Crystal  Method  Remark  log10 of the compensating charge density in cm⁻³
WS2:Ta (N_Ta = 10^20.55 cm⁻³, T_growth = 1100 °C, anion share = 0.7)  VASP (PBEsol with hybrid band edges)  an upper limit  12
ZnTe:P (N_P = 10^17.9 cm⁻³, T_growth = 650 °C, anion share = 0.45)  Ours   (r2SCAN)  an upper limit  12